DFT results

1. amorphous InGaZnO4 of low density (5.53 g/cm³), Ga atom (bonded to 4 O; 2.08 Å from the defect) at an O vacancy (charge +2; the missing O was bonded to 1 In, 2 Ga and 1 Zn; nearest metals Ga at 2.1 Å, Ga at 2.2 Å, In at 2.5 Å, Zn at 2.8 Å and Ga at 3.7 Å): r²SCAN (remark: such values missed their lab check; a learned potential made the glass) quadrupole interaction constant C_Q of the ⁷¹Ga nucleus 24.6 MHz, asymmetry ηQ of the quadrupole coupling tensor 0.41